Computed values

With PBEsol, we obtain for ordered Ba0.5Sr0.5ZrO3 in Fm-3m, #225 a formation energy per atom of -3.37 eV/atom.
Calculations on LaYC2I2 in Cm with WC (remark: doubtful: it includes the strain energy of another functional's geometry) yield a formation energy per atom of -1.02 eV/atom.